## orthorhombic ordered Ca2Si0.5Ge0.5O4 (Cmmm, no. 65)
HSE06 results
remark: doubtful: two programs disagree under PBEsol
calculated energy gap: 5.89 eV

## orthorhombic Mg4N2HF (Imma, no. 74)
optB88-vdW results
remark: doubtful: it includes the strain energy of another functional's geometry
ΔE_mix vs. Fd-3m Mg2NF and Fd-3m Mg2NH: 3.743 meV per atom

## monoclinic Mg2IrZn2 (C2/c, no. 15)
BLYP results
calculated energy gap: 0.00 eV

## monoclinic ordered In0.2Ga0.2Al0.6N (Cm, no. 8), Ge-on-Al substitution (site 2 of 3), 1/9 substitution
vdW-DF2 results
remark: doubtful: it includes the strain energy of another functional's geometry
substitution energy: 4.66 eV

## rhombohedral Sc2Ni2BiSb (R3m, no. 160), Pt-on-Ni substitution (next to 1 Bi, 3 Sb and 4 Sc), 1/8 substitution
HSE06 results
calculated energy gap between occupied and unoccupied states: 0.168 eV

## trigonal Co7Ni2Cu (P3m1, no. 156), Pd-on-Ni substitution (site 2 of 2), with 12.5% palladium
r2SCAN results
DOS near E_F (about ±0.4 eV): 0.719 states/eV per atom
spin polarisation of the electronic states near the Fermi level: -64.32 %
net spin magnetic moment per cell: 55.72 μ_B
maximum atom-resolved spin moment: 1.925 μ_B

## hexagonal FePt3(10-11) (P6_3/mmc, no. 194), film 9.7 angstroms in thickness
PBEsol results
magnetization M: 1.02 μB per atom

## orthorhombic Cs2PdTe2(1 0 0) (Immm, no. 71), film 8.1 angstroms in thickness
LDA results
remark: doubtful: it includes the strain energy of another functional's geometry
specific surface energy: 0.53 J/m²

## tetragonal YFeGe(1 0 0) (I4/mmm, no. 139), film 8.0 angstroms in thickness
PBEsol results
specific surface energy: 1.75 J/m²

## hexagonal stannous bromide (SnBr2) (P6_3/m, no. 176), neutral native Br interstitial, supercell of 36 atoms, under tin-rich conditions
HSE06 results
remark: doubtful: it includes the strain energy of another functional's geometry
formation energy: 2.73 eV

## cubic Mg2VO4 (Fd-3m, no. 227), In-on-Mg substitution, 1/8 substitution
PBEsol results
substitution energy: 3.86 eV

## cubic Y2CoZn(1 1 0) (Fm-3m, no. 225), film 12.0 angstroms in thickness
r2SCAN results
work function Φ: 3.32 eV

## CaCuSn (P4/nmm), Co substituting for Cu, 1 in 8
r2SCAN+rVV10 results
DOS near E_F (about ±0.4 eV): 0.445 states/eV per atom
spin polarisation of the electronic states near the Fermi level: -0.01 %
net spin magnetic moment per cell: 2.146 μ_B
maximum atom-resolved spin moment: 1.853 μ_B

## trigonal NaNiO6I (P312, no. 149), neutral native Ni interstitial, cell size N_atoms = 27
LDA results
net spin magnetic moment per cell: 4 μ_B
maximum atom-resolved spin moment: 0.800 μ_B

## hexagonal Zr6PdTe2(10-10) (P-62m, no. 189), film 20.0 angstroms in thickness
r2SCAN+SOC results
work function Φ: 3.69 eV

## monoclinic In2Ga5As6Sb (Cm, no. 8), neutral vacant As site (site 4 of 6), 42-atom cell, μ_i = μ_i(pure element)
MACE-MPA-0+D3(BJ) (machine-learned potential) results
formation energy: 2.35 eV

## trigonal TlCrVI6(11-20) (P312, no. 149), film 3.5 angstroms in thickness
r2SCAN results
remark: doubtful: a label or description may not fit the structure that was computed
electron affinity χ: 4.36 eV

## tetragonal YScCr2O8 (I-4m2, no. 119)
PBEsol results
elastic stiffness c13: 101.2 GPa
elastic stiffness c33: 310.3 GPa
elastic stiffness c44: 48.41 GPa
maximum atom-resolved spin moment: 0.779 μ_B
Hill-averaged Poisson ratio: 0.346
speed of sound (longitudinal, polycrystalline): 7.122 km s⁻¹

## Nb2O5 (Pbam)
BLYP results
ΔE_f: -2.84 eV atom⁻¹
measured: Nb2O5 (phase not stated): formation enthalpy = -1940 kJ/mol (298 K)

## cubic triniobium tin, Li-on-Nb substitution, 1/24 substitution
HISS results
remark: doubtful: the cell isn't fully relaxed
DOS near E_F (about ±0.4 eV): 0.688 states/eV per atom

## orthorhombic NbWMo2 (Immm, no. 71)
r2SCAN results
a: 3.189 Å
b-axis lattice constant: 4.529 Å
c: 8.988 Å
theoretical density: 11.99 g/cm^3
mean NN distance: 2.745 Å
separation of the closest pair of atoms: 2.737 Å

## monoclinic Sc5Te8 (C2/m, no. 12), P-on-Te substitution (site 2 of 3), 1/16 substitution
r2SCAN results
substitution energy: 1.81 eV

## CoCu4Al5 (C2/m)
LDA results
remark: doubtful: it includes the strain energy of another functional's geometry
ΔE_f: -0.30 eV atom⁻¹

## monoclinic Ba2Ca3Ag2(1 1 0) (C2/m, no. 12), film 8.4 angstroms in thickness
rev-vdW-DF2 results
specific surface energy: 0.56 J/m²